Computed values

formula  system  functional  remark  result
Al at the Σ3(110) twist GB in bcc Mo  with 1.19 solute atoms per square nanometre  r2SCAN  this method missed its lab check; the solute's site lies off the boundary plane  segregation energy at the most favorable segregation site, referenced to the lowest-energy bulk Mo site (negative means segregation is favorable) 0.02 eV
O diffusion along the coincidence interface of Mo(110) with Ta-terminated WC-type TaN(0001)  matched at 15:14 surface cells, rotated by 0.4°, TaN strained by 1.4% and -0.7%  r2SCAN  this method missed its lab check; an idealized interface  E_seg relative to the most stable bulk Mo site (negative = bound) -2.62 eV